According to HSE12, C₆H₈As₂O₄S (space group P2₁/m) has a theoretical minimum vertical band gap of 2.126 eV. According to HSEsol, ZrGeO₄ (space group I4₁/a) (-0.5% (001) biaxial strain) has a theoretical band gap of 5.73 eV. At the HSE06 hybrid DFT level, TiFr₂H₆ (space group P3̄m1) (lattice fixed to that of Fr₂HfH₆) shows a bulk modulus B of 8 GPa. According to SevenNet-0+D3(BJ) (machine-learned potential), Sb₃S₃O₂ (space group I4/mmm) (-4.5% (001) biaxial strain) has a strain energy of 37.89 meV atom⁻¹ and a mean biaxial stress (tension positive) of -6.785 GPa. According to r2SCANh, RaSnCl6 (space group R-3) has an atomic volume of 27.2 Å3/atom. According to PBEsol+DMFT, Ni₂Co₃V (space group C2/m) has a theoretical band gap of 0.00 eV. According to GGA-PBEsol, Li₃Ni₁₂Co (space group P4/mmm) has a C13 of 139.0 GPa, a C33 of 214.1 GPa, a C44 of 118.1 GPa, a largest single-site spin moment (m_max) of 1.725 Bohr magnetons, a ν_H of 0.297 and an aggregate compressional wave velocity V_P of 5.880 km s⁻¹. According to r2SCAN+D3(BJ), ZrTeSe₄ (space group C2/m) has an atomic volume of 26.8 Å3/atom. According to GGA-PBEsol, Ni₂Pd₆Fe (space group Fmmm) (+1.2% (001) biaxial strain) has a magnetic moment of 0.72 μ_B/atom. According to HSE06+D3(BJ), PtZrHfS₆ (space group P3m1) (lattice fixed to that of HfTiPtS₆) has a theoretical band gap of 1.11 eV. At the optB88-vdW level, Al₅Mn₃ (space group Cmmm) shows a D(E) averaged from about 0.4 eV below to about 0.4 eV above E_F of 0.547 states/eV per atom and a largest single-site spin moment (m_max) of 2.398 Bohr magnetons. According to GGA-PBEsol, PbMnF₆ (space group P1̄) (lattice fixed to that of MnSnF₆) (remark: doubtful) has a hole effective mass (harmonic mean over directions) of 3.026 m0. At the r2SCAN+rVV10 level, CoIr3 (space group Pm-3m) (+2.4% biaxial strain in the (001) plane) shows an atomic volume of 13.7 Å3/atom. At the r2SCAN meta-GGA level, MgPb₂GeS₄ (space group Pmm2) shows an atomic volume of 22.7 Å3/atom. At the r2SCAN meta-GGA level, Al₃Ir₃NbTa₂ (space group Amm2) shows an a of 2.925 angstrom, a length of lattice vector b of 12.88 angstrom, a cell length c of 7.442 angstrom, a crystal density of 13.18 g cm⁻³ and an average nearest-neighbour interatomic distance of 2.663 angstrom. At the r2SCAN meta-GGA level, AgIr₂Mg₆ (space group P3̄m1) shows an atomic volume of 17.0 Å3/atom.